First-principles data

With HSE06, we obtain for Be1 Na1 P1 [P6_3/mmc] a calculated least direct gap of 2.54 eV.
With HSE06, we obtain for sodium bromide [P6_3/mmc] a calculated least direct gap of 5.19 eV. When NaBr (Fm-3m) is measured, the band gap is 7.4 eV.
With HSE06, we obtain for Ca1 O4 Sr1 [C2/m] a calculated least direct gap of 4.89 eV.
With HSE06, we obtain for Mg2Ga2Te5 [P-3m1] a calculated least direct gap of 0.70 eV and a calculated band gap with spin-orbit coupling of 0.43 eV.
Calculations on (NH4)2Ni(H2P2O7)2·2H2O [P-1] with r2SCAN+U+rVV10 yield a calculated least direct gap of 5.06 eV.
Calculations on Y3ScO6 [Ia-3] with HSE06 yield a calculated least direct gap of 5.37 eV.
With HSE06, we obtain for defect chalcopyrite mercury thiogallate a calculated least direct gap of 2.70 eV. Experiment gives it a smallest direct gap of 2.84 eV (thiogallate, 300 K, optical).
With HSE06, we obtain for CaTeO3 [P21] a calculated least direct gap of 4.42 eV.